4H-SiC [P63mc], As on Si's site next to S on C's site, in its lowest form at each charge; r2SCAN (remark: the pair may not be bound; not checked against measurements); charge-state +3 relaxation volume, Fermi level pinned to the valence band edge 12.4 Å³; V_rel (q = +3, EF = CBM) 13.4 Å³; formation energy shift per percent of tensile biaxial (001) strain, q = +3, at EF = EV -428 meV/%; lowest slope of formation energy vs. tensile strain among defect orientations, uniaxial stress along [100], charge +3, Fermi level at the valence band maximum -173 meV/%; maximum strain derivative of the defect formation energy over orientations, uniaxial tension along [100], charge state +3, Fermi level at the VBM -170 meV/%